At the DFT-PBE level, rhombohedral CoNi3Si8 (R-3m) ((0001) plane strained biaxially by +0.5%) shows a density of states within about 0.4 eV of the Fermi level of 0.235 states/eV per atom, an energy relative to the unstrained cell of 0.542 meV/atom and a mean in-plane stress, positive in tension of 1.452 GPa. At the DFT-PBE level, monoclinic MoSe2Te2Ti (Pm) (0.5 GPa) shows a density of states within about 0.4 eV of the Fermi level of 0.633 states/eV per atom.